gaseous Pt(CO)2(CNMe)⁺, doublet, cation of: dicarbonyl(methyl isocyanide)platinum by ωB97X-D3(BJ) → Hirshfeld charge on the Pt atom 0.36 e, least positive Hirshfeld charge on one carbonyl ligand 0.15 e, most positive Hirshfeld charge on one carbonyl ligand 0.16 e, Hirshfeld charge on the methyl isocyanide ligand 0.33 e, Hirshfeld spin population on the Pt atom 0.71, lowest Hirshfeld spin population on one carbonyl ligand 0.10
gaseous PtOCl2⁺, doublet, cation of: dichlorooxoplatinum by ωB97X-D3(BJ) → Hirshfeld charge on the Pt atom 0.79 e, Hirshfeld charge on the O atom -0.01 e, Hirshfeld charge on each Cl atom 0.11 e, Hirshfeld spin population on the Pt atom 0.34, Hirshfeld spin population on the O atom 0.69, Hirshfeld spin population on each Cl atom -0.02
gaseous PtI2⁻, doublet, anion of: platinum diiodide by ωB97X-D3(BJ) → Hirshfeld charge on the Pt atom -0.13 e, Hirshfeld charge on each I atom -0.43 e, Hirshfeld spin population on the Pt atom 0.80, Hirshfeld spin population on each I atom 0.10
gaseous Pt(acac)2⁺, doublet, cation of: bis(acetylacetonato)platinum by ωB97X-D3(BJ) → Hirshfeld charge on the Pt atom 0.59 e, Hirshfeld charge on each acetylacetonato ligand 0.21 e, Hirshfeld spin population on the Pt atom 0.49, Hirshfeld spin population on each acetylacetonato ligand 0.25
gaseous PtI3, name: platinum triiodide by ωB97X-D3(BJ) → Hirshfeld charge on the Pt atom 0.18 e, least positive Hirshfeld charge on one I atom -0.09 e, most positive Hirshfeld charge on one I atom 0.00 e, Hirshfeld spin population on the Pt atom 0.40, lowest Hirshfeld spin population on one I atom 0.19, highest Hirshfeld spin population on one I atom 0.20
gaseous Pt(cod), name: (1,5-cyclooctadiene)platinum by ωB97X-D3(BJ) → Hirshfeld charge on the Pt atom 0.06 e, Hirshfeld charge on the 1,5-cyclooctadiene ligand -0.06 e
gaseous PtBr4⁺, quartet, cation of: platinum tetrabromide by ωB97X-D3(BJ) (remark: a ground state's spin is unsure) → Hirshfeld charge on the Pt atom 0.34 e, least positive Hirshfeld charge on one Br atom 0.13 e, most positive Hirshfeld charge on one Br atom 0.20 e, Hirshfeld spin population on the Pt atom 0.61, lowest Hirshfeld spin population on one Br atom 0.54, highest Hirshfeld spin population on one Br atom 0.66
gaseous Pt(PF3)2⁺, doublet, cation of: bis(trifluorophosphine)platinum by ωB97X-D3(BJ) → Hirshfeld charge on the Pt atom 0.32 e, Hirshfeld charge on each trifluorophosphine ligand 0.34 e, Hirshfeld spin population on the Pt atom 0.92, Hirshfeld spin population on each trifluorophosphine ligand 0.04
gaseous PtOF, name: fluorooxoplatinum by ωB97X-D3(BJ) (remark: a ground state's spin is unsure) → Hirshfeld charge on the Pt atom 0.59 e, Hirshfeld charge on the O atom -0.24 e, Hirshfeld charge on the F atom -0.34 e, Hirshfeld spin population on the Pt atom 1.79, Hirshfeld spin population on the O atom 1.08, Hirshfeld spin population on the F atom 0.13
gaseous PtF2⁺, quartet, cation of: platinum difluoride by ωB97X-D3(BJ) → Hirshfeld charge on the Pt atom 1.12 e, Hirshfeld charge on each F atom -0.06 e, Hirshfeld spin population on the Pt atom 2.17, Hirshfeld spin population on each F atom 0.41
gaseous Pt(CO)2(PF3)⁻, doublet, anion of: dicarbonyl(trifluorophosphine)platinum by ωB97X-D3(BJ) → Hirshfeld charge on the Pt atom -0.09 e, Hirshfeld charge on each carbonyl ligand -0.30 e, Hirshfeld charge on the trifluorophosphine ligand -0.31 e, Hirshfeld spin population on the Pt atom 0.22, Hirshfeld spin population on each carbonyl ligand 0.29, Hirshfeld spin population on the trifluorophosphine ligand 0.21
gaseous PtOBr2⁺, doublet, cation of: dibromooxoplatinum by ωB97X-D3(BJ) → Hirshfeld charge on the Pt atom 0.68 e, Hirshfeld charge on the O atom -0.04 e, Hirshfeld charge on each Br atom 0.18 e, Hirshfeld spin population on the Pt atom 0.36, Hirshfeld spin population on the O atom 0.70, Hirshfeld spin population on each Br atom -0.03